Formula	Case	Theory	Remark	ΔE_ads (negative means binding) [eV]
N2 adsorbed on α-cristobalite SiO2(101) with 4.9 single silanols per nm²	coverage 0.61 per nm², intact	HSE06-D3//r²SCAN+rVV10	the same calculation in r2SCAN+rVV10 missed its lab check	-0.18